First-principles data

rev-vdW-DF2 predicts that the reaction SiH₂I₂* → SiHI₂* + H* on Si-terminated Mo₃Si(110) precovered with 3.7 N(CH₃)₂ per nm² (A = 1.35 nm²) (remark: not checked against measurements; the layer rearranges into a higher form than its reference, and a lower one may exist; the search may have missed a lower arrangement of the layer) has an energy of reaction with all species adsorbed separately of -0.05 eV. LAK with a full core hole on r2SCAN geometries gives an O atom (neighbours Zn at 1.85 Å (which has 4 O), Zn at 1.87 Å (4 O), Zn at 1.89 Å (4 O)) in amorphous oxide of In and Zn in the atomic ratio 1:3 (defect-free, melt-quenched sample 6, broadened by 1 eV, energy scale aligned to the experimental peak of ZnO) (remark: not checked against measurements; a learned potential made the glass) a cross section at the 1st of 3 maxima in the O K-edge NEXAFS spectrum of 0.95 Mb, a X-ray absorption cross-section σ at the 2nd of 3 O K-edge peaks of 0.68 Mb and an O K-edge XAS peak height (absolute cross section, 3rd of 3 peaks) of 0.54 Mb. rev-vdW-DF2//r2SCAN+rVV10 gives the reaction O-H* + O-HfCl3* → (O)2HfCl2* + HCl (later ligand exchange; following O-H* + HfCl4 → O-HfCl3* + HCl; the grafted Hf is bonded to one O and one OH of the surface) on OH-covered a-HfO₂ with 6.7 OH nm⁻² (surface supercell of 1.19 nm²) (remark: not checked against measurements; one patch of a glass that a learned potential made) a reaction energy to separated products at the most favorable site found of 0.89 eV. ωB97M-V//ωB97X-D3(BJ) gives the gas-phase protolysis BCl2F + HF → BClF2 + HCl (remark: this method missed its lab check on activation energies) an activation enthalpy ΔH‡ at 298 K for the singlet pathway from isolated reactants of 48.7 kJ mol⁻¹. HSE gives the Ge_{Zr}-Ta_{Zr} associate in monoclinic ZrO₂ (space group P2₁/c) (charge 0, spin 1/2, about C1 symmetry, nucleus: Zr with 7 O at 2.05 to 2.28 Å, 3.65 Å from the atom with the most spin) (remark: hardly checked against measurements for such a metal; this charge is never the stable one; the isotropic part is numerically unsure by about 3 MHz; the isotropic part lacks core polarization) an a_iso(⁹¹Zr) of -6.71 MHz. r2SCAN+rVV10 on rev-vdW-DF2 geometries predicts that an ordered monolayer of the thiol C6H6S (R-SH → RS* + ½ H2, R = phenyl) on bare Pd(111) (5.09 molecules per nm², 2 per cell) (remark: not checked against measurements; r2SCAN+rVV10's magnetism here may be an artefact) has a reaction energy per molecule relative to the uncoated surface and gas-phase molecules (negative = favorable) of -1.88 eV and a Φ_bare of 5.35 eV. optB86b-vdW gives a parallel-stacked WSi₂N₄ bilayer on the sliding path from AbBcBbA BcCaCcB to AbBcBbA CaAbAaC stacking (biaxial strain ε = +4%, site order: bottom to top, uppercase = anion) (remark: not checked against measurements) an a (constrained to the lattice constant of an identically strained monolayer) of 3.025 Å, a change in the electrostatic potential step (top vacuum minus bottom vacuum) of -443.6 mV, a switchable 2D polarization (half the absolute change in out-of-plane dipole moment per unit area) of 1.964 pC/m, a maximum interfacial shear stress between the sliding layers of 603 MPa, a monolayer 2D elastic constant C11 of 429.4 N/m and a monolayer 2D elastic constant C12 of 90.0 N/m. HSE predicts that an Ir_{In} center in InAl₇N₈ (space group Cm) (alloy with an ordered atomic arrangement) has a luminescence band width at room temperature for capture of a hole by the defect with charge 0 of 0.53 eV.